At the DFT (r2SCAN) level, Nb1 O8 Sb3 (No. 7) shows an electron density-of-states effective mass of 0.74 m_0, an effective density of states at the conduction band edge at 300 K of 1.6e+19 per cm³, a CB1–CB2 separation of 0.31 eV, a m$_{h}$ of 3.9 m_0, a density of states effective mass of holes of 6.4 m_0 and a N$_{V}$ (300 K) of 4.1e+20 per cm³.

At the DFT (r2SCAN) level, H2 Na2 Te1 (No. 15) shows an EFG tensor eigenvalue V$_{zz}$ for Na of 0.082 ×10²¹ V/m², an electric field gradient asymmetry η at the sodium nucleus of 0.24, an unsigned quadrupole coupling constant (QCC) of Na of 0.206 MHz, a Na NQR frequency ν$_{NQR}$ (highest line) of 0.104 MHz, an EFG tensor eigenvalue V$_{zz}$ for H of 3.08 ×10²¹ V/m² and an electric field gradient asymmetry η at the hydrogen nucleus of 0.00.

According to DFT (r2SCAN), Ag2 In1 O4 Y1 (No. 164) has an E(VB) − E(VB−1) of 0.00 eV.

According to DFT (r2SCAN), B2 Cr5 Si1 (No. 140) has a stiffness coefficient c$_{11}$ of 395 GPa, a stiffness coefficient c$_{12}$ of 82.4 GPa, a stiffness coefficient c$_{13}$ of 48.3 GPa, a stiffness coefficient c$_{33}$ of 342 GPa, a stiffness coefficient c$_{44}$ of 165 GPa and a stiffness coefficient c$_{66}$ of 154 GPa.